Calculated properties

ZrRu2Si2 (I4/mmm, tetragonal)
functional: r²SCAN
intraband plasma frequency: 5.15 eV
r.m.s. Fermi speed: 7.05 ×10⁵ m/s
ρ·λ: 13.3 ×10⁻¹⁶ Ω m²
ħω_p,min: 4.52 eV
Drude plasma energy (maximum over directions): 6.23 eV
product of resistivity and electron mean free path along the most favourable axis: 9.88 ×10⁻¹⁶ Ω m²

La4Pd5Au2 (P2/m, monoclinic)
functional: r²SCAN
intraband plasma frequency: 2.79 eV
r.m.s. Fermi speed: 4.25 ×10⁵ m/s
ρ·λ: 28.8 ×10⁻¹⁶ Ω m²
ħω_p,min: 2.38 eV
Drude plasma energy (maximum over directions): 3.09 eV
product of resistivity and electron mean free path along the most favourable axis: 25.1 ×10⁻¹⁶ Ω m²

K4Pu3ZrSe8 (R-3m, rhombohedral)
functional: r2SCAN+rVV10
intraband plasma frequency: 0.65 eV
r.m.s. Fermi speed: 0.89 ×10⁵ m/s
ρ·λ: 133 ×10⁻¹⁶ Ω m²
ħω_p,min: 0.38 eV
Drude plasma energy (maximum over directions): 0.74 eV
product of resistivity and electron mean free path along the most favourable axis: 100 ×10⁻¹⁶ Ω m²

Ti5Au (Cmmm)
functional: r²SCAN
intraband plasma frequency: 2.49 eV
r.m.s. Fermi speed: 2.66 ×10⁵ m/s
ρ·λ: 22.8 ×10⁻¹⁶ Ω m²
ħω_p,min: 2.03 eV
Drude plasma energy (maximum over directions): 2.81 eV
product of resistivity and electron mean free path along the most favourable axis: 19.2 ×10⁻¹⁶ Ω m²

Cu9S8 (Fm-3m, cubic)
functional: r²SCAN
intraband plasma frequency: 3.13 eV
r.m.s. Fermi speed: 2.54 ×10⁵ m/s
ρ·λ: 13.7 ×10⁻¹⁶ Ω m²

FeRhIr2 (Pmm2, orthorhombic)
functional: r²SCAN
intraband plasma frequency: 4.78 eV
r.m.s. Fermi speed: 3.57 ×10⁵ m/s
ρ·λ: 9.06 ×10⁻¹⁶ Ω m²
ħω_p,min: 2.96 eV
Drude plasma energy (maximum over directions): 6.53 eV
product of resistivity and electron mean free path along the most favourable axis: 5.56 ×10⁻¹⁶ Ω m²

CaIrPtGe2 (I-4m2, tetragonal)
functional: r²SCAN
intraband plasma frequency: 4.06 eV
r.m.s. Fermi speed: 5.81 ×10⁵ m/s
ρ·λ: 18.1 ×10⁻¹⁶ Ω m²
ħω_p,min: 3.72 eV
Drude plasma energy (maximum over directions): 4.66 eV
product of resistivity and electron mean free path along the most favourable axis: 15.5 ×10⁻¹⁶ Ω m²

Sr2PtGa3Al4 (P-4m2, tetragonal)
functional: r²SCAN
intraband plasma frequency: 4.36 eV
r.m.s. Fermi speed: 7.27 ×10⁵ m/s
ρ·λ: 20.1 ×10⁻¹⁶ Ω m²
ħω_p,min: 2.59 eV
Drude plasma energy (maximum over directions): 5.01 eV
product of resistivity and electron mean free path along the most favourable axis: 15.3 ×10⁻¹⁶ Ω m²

Rb5PdAuO2 (P4/mmm, tetragonal)
functional: r2SCAN+rVV10
intraband plasma frequency: 0.71 eV
r.m.s. Fermi speed: 1.25 ×10⁵ m/s
ρ·λ: 155 ×10⁻¹⁶ Ω m²
ħω_p,min: 0.36 eV
Drude plasma energy (maximum over directions): 0.83 eV
product of resistivity and electron mean free path along the most favourable axis: 125 ×10⁻¹⁶ Ω m²

Y4PNSe2 (P2/m, monoclinic)
functional: r²SCAN
intraband plasma frequency: 3.45 eV
r.m.s. Fermi speed: 5.55 ×10⁵ m/s
ρ·λ: 24.1 ×10⁻¹⁶ Ω m²
ħω_p,min: 2.74 eV
Drude plasma energy (maximum over directions): 3.93 eV
product of resistivity and electron mean free path along the most favourable axis: 19.2 ×10⁻¹⁶ Ω m²

LaMnSi2 (Cmcm, orthorhombic)
functional: r²SCAN
intraband plasma frequency: 2.32 eV
r.m.s. Fermi speed: 3.29 ×10⁵ m/s
ρ·λ: 33.3 ×10⁻¹⁶ Ω m²
ħω_p,min: 1.78 eV
Drude plasma energy (maximum over directions): 2.77 eV
product of resistivity and electron mean free path along the most favourable axis: 26.4 ×10⁻¹⁶ Ω m²

RbCuScS3 (Cmcm)
functional: r²SCAN
intraband plasma frequency: 1.79 eV
r.m.s. Fermi speed: 2.41 ×10⁵ m/s
ρ·λ: 39.7 ×10⁻¹⁶ Ω m²
ħω_p,min: 0.13 eV
Drude plasma energy (maximum over directions): 2.46 eV
product of resistivity and electron mean free path along the most favourable axis: 19.5 ×10⁻¹⁶ Ω m²

Na6PtGe2 (R-3m, rhombohedral)
functional: r²SCAN
intraband plasma frequency: 2.29 eV
r.m.s. Fermi speed: 5.00 ×10⁵ m/s
ρ·λ: 47.4 ×10⁻¹⁶ Ω m²
ħω_p,min: 1.36 eV
Drude plasma energy (maximum over directions): 2.63 eV
product of resistivity and electron mean free path along the most favourable axis: 35.8 ×10⁻¹⁶ Ω m²

BaBi2F11 (Ibam)
functional: r²SCAN
intraband plasma frequency: 1.25 eV
r.m.s. Fermi speed: 2.10 ×10⁵ m/s
ρ·λ: 71.7 ×10⁻¹⁶ Ω m²
ħω_p,min: 0.46 eV
Drude plasma energy (maximum over directions): 1.60 eV
product of resistivity and electron mean free path along the most favourable axis: 46.5 ×10⁻¹⁶ Ω m²

BaCu6P2 (P4/mmm, tetragonal)
functional: r²SCAN
intraband plasma frequency: 4.43 eV
r.m.s. Fermi speed: 6.49 ×10⁵ m/s
ρ·λ: 17.9 ×10⁻¹⁶ Ω m²
ħω_p,min: 3.65 eV
Drude plasma energy (maximum over directions): 4.77 eV
product of resistivity and electron mean free path along the most favourable axis: 15.7 ×10⁻¹⁶ Ω m²

MoNiPt2 (Pmmn)
functional: r²SCAN
intraband plasma frequency: 3.68 eV
r.m.s. Fermi speed: 2.71 ×10⁵ m/s
ρ·λ: 11.6 ×10⁻¹⁶ Ω m²
ħω_p,min: 2.35 eV
Drude plasma energy (maximum over directions): 5.07 eV
product of resistivity and electron mean free path along the most favourable axis: 6.26 ×10⁻¹⁶ Ω m²

Li2CuP (P6_3/mmc, hexagonal)
functional: r²SCAN
intraband plasma frequency: 2.48 eV
r.m.s. Fermi speed: 5.97 ×10⁵ m/s
ρ·λ: 49.3 ×10⁻¹⁶ Ω m²
ħω_p,min: 1.77 eV
Drude plasma energy (maximum over directions): 2.77 eV
product of resistivity and electron mean free path along the most favourable axis: 37.9 ×10⁻¹⁶ Ω m²

PdAu5Zn4 (P4/mmm)
functional: r²SCAN
intraband plasma frequency: 7.89 eV
r.m.s. Fermi speed: 11.6 ×10⁵ m/s
ρ·λ: 9.56 ×10⁻¹⁶ Ω m²
ħω_p,min: 7.43 eV
Drude plasma energy (maximum over directions): 8.10 eV
product of resistivity and electron mean free path along the most favourable axis: 8.87 ×10⁻¹⁶ Ω m²

NbTeSe (R3m, rhombohedral)
functional: r2SCAN+rVV10
intraband plasma frequency: 1.60 eV
r.m.s. Fermi speed: 2.40 ×10⁵ m/s
ρ·λ: 51.1 ×10⁻¹⁶ Ω m²
ħω_p,min: 0.37 eV
Drude plasma energy (maximum over directions): 1.94 eV
product of resistivity and electron mean free path along the most favourable axis: 35.0 ×10⁻¹⁶ Ω m²

La6Ge3I5 (C2/m, monoclinic)
functional: r2SCAN+rVV10
intraband plasma frequency: 1.75 eV
r.m.s. Fermi speed: 4.27 ×10⁵ m/s
ρ·λ: 71.3 ×10⁻¹⁶ Ω m²
ħω_p,min: 0.69 eV
Drude plasma energy (maximum over directions): 2.20 eV
product of resistivity and electron mean free path along the most favourable axis: 44.3 ×10⁻¹⁶ Ω m²

Pt2Cu3Zn8 (C2/m, monoclinic)
functional: r²SCAN
intraband plasma frequency: 5.07 eV
r.m.s. Fermi speed: 7.01 ×10⁵ m/s
ρ·λ: 14.3 ×10⁻¹⁶ Ω m²
ħω_p,min: 4.81 eV
Drude plasma energy (maximum over directions): 5.23 eV
product of resistivity and electron mean free path along the most favourable axis: 13.5 ×10⁻¹⁶ Ω m²

TaVAl (Imma)
functional: r²SCAN
intraband plasma frequency: 3.32 eV
r.m.s. Fermi speed: 3.12 ×10⁵ m/s
ρ·λ: 15.3 ×10⁻¹⁶ Ω m²
ħω_p,min: 2.68 eV
Drude plasma energy (maximum over directions): 3.88 eV
product of resistivity and electron mean free path along the most favourable axis: 10.9 ×10⁻¹⁶ Ω m²

EuPdPb2 (Cmcm, orthorhombic)
functional: r²SCAN
intraband plasma frequency: 3.46 eV
r.m.s. Fermi speed: 5.16 ×10⁵ m/s
ρ·λ: 22.5 ×10⁻¹⁶ Ω m²
ħω_p,min: 3.01 eV
Drude plasma energy (maximum over directions): 3.75 eV
product of resistivity and electron mean free path along the most favourable axis: 20.0 ×10⁻¹⁶ Ω m²

Mg5Au4Ga4 (I4/m, tetragonal)
functional: r²SCAN
intraband plasma frequency: 5.73 eV
r.m.s. Fermi speed: 8.65 ×10⁵ m/s
ρ·λ: 14.1 ×10⁻¹⁶ Ω m²
ħω_p,min: 5.32 eV
Drude plasma energy (maximum over directions): 6.47 eV
product of resistivity and electron mean free path along the most favourable axis: 11.8 ×10⁻¹⁶ Ω m²

SrIrIn2 (Cmcm, orthorhombic)
functional: r²SCAN
intraband plasma frequency: 4.14 eV
r.m.s. Fermi speed: 5.82 ×10⁵ m/s
ρ·λ: 17.6 ×10⁻¹⁶ Ω m²
ħω_p,min: 2.79 eV
Drude plasma energy (maximum over directions): 4.75 eV
product of resistivity and electron mean free path along the most favourable axis: 13.3 ×10⁻¹⁶ Ω m²

LaGe (Pnma)
functional: r²SCAN
intraband plasma frequency: 2.59 eV
r.m.s. Fermi speed: 3.05 ×10⁵ m/s
ρ·λ: 24.4 ×10⁻¹⁶ Ω m²
ħω_p,min: 2.06 eV
Drude plasma energy (maximum over directions): 3.34 eV
product of resistivity and electron mean free path along the most favourable axis: 16.1 ×10⁻¹⁶ Ω m²

CaPdGa (P-62m, hexagonal)
functional: r²SCAN
intraband plasma frequency: 4.69 eV
r.m.s. Fermi speed: 5.58 ×10⁵ m/s
ρ·λ: 13.5 ×10⁻¹⁶ Ω m²
ħω_p,min: 4.42 eV
Drude plasma energy (maximum over directions): 4.82 eV
product of resistivity and electron mean free path along the most favourable axis: 13.1 ×10⁻¹⁶ Ω m²

Ni5CuGa4 (P4/mmm)
functional: r²SCAN
intraband plasma frequency: 5.87 eV
r.m.s. Fermi speed: 6.12 ×10⁵ m/s
ρ·λ: 9.10 ×10⁻¹⁶ Ω m²
ħω_p,min: 4.86 eV
Drude plasma energy (maximum over directions): 6.32 eV
product of resistivity and electron mean free path along the most favourable axis: 7.78 ×10⁻¹⁶ Ω m²

NbMnGaC (P-3m1, trigonal)
functional: r²SCAN
intraband plasma frequency: 3.68 eV
r.m.s. Fermi speed: 4.07 ×10⁵ m/s
ρ·λ: 17.0 ×10⁻¹⁶ Ω m²
ħω_p,min: 2.06 eV
Drude plasma energy (maximum over directions): 4.26 eV
product of resistivity and electron mean free path along the most favourable axis: 12.8 ×10⁻¹⁶ Ω m²

Ba2MnNbS6 (Fm-3m, cubic)
functional: r²SCAN
intraband plasma frequency: 2.55 eV
r.m.s. Fermi speed: 4.35 ×10⁵ m/s
ρ·λ: 40.8 ×10⁻¹⁶ Ω m²

Mg2AuZn (P4/mmm, tetragonal)
functional: r²SCAN
intraband plasma frequency: 8.20 eV
r.m.s. Fermi speed: 12.6 ×10⁵ m/s
ρ·λ: 9.67 ×10⁻¹⁶ Ω m²
ħω_p,min: 8.18 eV
Drude plasma energy (maximum over directions): 8.25 eV
product of resistivity and electron mean free path along the most favourable axis: 9.53 ×10⁻¹⁶ Ω m²

Hf4Zn3Al (Pmm2, orthorhombic)
functional: r²SCAN
intraband plasma frequency: 4.32 eV
r.m.s. Fermi speed: 4.55 ×10⁵ m/s
ρ·λ: 12.6 ×10⁻¹⁶ Ω m²
ħω_p,min: 2.69 eV
Drude plasma energy (maximum over directions): 5.80 eV
product of resistivity and electron mean free path along the most favourable axis: 7.28 ×10⁻¹⁶ Ω m²